First-principles data

With DFT (r2SCAN), we obtain for the (001) surface of NdNiSb2 in P4/nmm (no spin) a γ_surf of 0.82 J m-2.
With DFT (r2SCAN), we obtain for the (411) surface of La4Sn3 in I-43d a γ_surf of 0.98 J m-2.
With r2SCAN+rVV10, we obtain for a (105)-oriented BiCa5LiS2F10 surface in I4mm, no. 107 a γ_surf of 0.64 J m-2.
Calculations on a (20-1)-oriented WOF6 surface in Cm, no. 8 with r2SCAN+U+rVV10 yield a γ_surf of 0.11 J m-2.
Calculations on the (10-11) surface of Cr4Ga in R-3m with DFT (r2SCAN) (remark: may be polar) yield a γ_surf of 2.24 J m-2.
With DFT (r2SCAN), we obtain for a (01-18)-oriented AlSi2C2N surface in R3m, no. 160 (remark: may be polar) a γ_surf of 3.08 J m-2.
With DFT (r2SCAN), we obtain for a (310)-oriented beta-cristobalite-type germanium dioxide surface in I-42d, no. 122 a γ_surf of 0.99 J m-2.
With DFT (r2SCAN), we obtain for a (10-1)-oriented FeMnGe2 surface in P2_1, no. 4 a γ_surf of 1.02 J m-2.
With DFT (r2SCAN), we obtain for a (321)-oriented IrNb6Si surface in F4_132, no. 210 a γ_surf of 2.58 J m-2.
Calculations on a (010)-oriented CuNb3B3 surface in Cmcm, no. 63 with DFT (r2SCAN) yield a γ_surf of 3.07 J m-2.
Calculations on a (331)-oriented Cr2Ta surface in Fd-3m, no. 227 (no spin) with DFT (LDA) yield a γ_surf of 3.80 J m-2.
With DFT (r2SCAN), we obtain for a (100)-oriented Pt2Sc2GeTe surface in I-42d, no. 122 a γ_surf of 1.20 J m-2.